Computed values

We ran r2SCAN+SOC on rhombohedral HgTl3Na3Cl8 (#166) and found that its magnitude of the valence-band spin splitting is 0.00 meV, its valence-band spin-splitting coefficient α is 0.00 eV Å, its SOC-induced conduction-band spin splitting is 0.00 meV and its conduction band spin splitting parameter αc is 0.00 eV Å.
We ran DFT (r2SCAN) on orthorhombic AlGa2Sc6 (#71) and found that its Drude plasma energy ħΩ_p is 1.18 eV, its square root of the mean-square Fermi velocity is 1.53 ×10⁵ m/s, its product of resistivity and mean free path is 59.6 ×10⁻¹⁶ Ω m², its minimum plasma frequency is 0.94 eV, its Drude plasma energy (maximum over directions) is 1.46 eV and its figure of merit ρλ along the optimal transport axis is 39.8 ×10⁻¹⁶ Ω m².
We ran r2SCAN+rVV10 on Mg2BiBr (Cmcm) and found that its ΔEf is -0.8 eV per atom.
When rhombohedral Pd3NiCaO8 (#166) is calculated with r2SCAN+U, the n(Ni 3d) per atom summed over filled states is 8.2, the DOS-weighted average of E − E_VBM over occupied Ni 3d states is -2.28 eV, the n(Pd 4d) per atom summed over filled states is 7.9, the DOS-weighted average of E − E_VBM over occupied Pd 4d states is -3.75 eV, the n(O 2p) per atom summed over filled states is 4.9 and the DOS-weighted average of E − E_VBM over occupied O 2p states is -3.06 eV.